Compound & Space group & Functional & Remark & Result \\
\hline
BaK2S2 & P-3m1 & PBE+D3(BJ) & doubtful & hole mass (harmonic mean over directions) 2.630 m_e \\
Pb3ZrTi2O9 & Pmm2 & SevenNet-l3i5 (machine-learned potential) & - & volume 14 Å³ per atom \\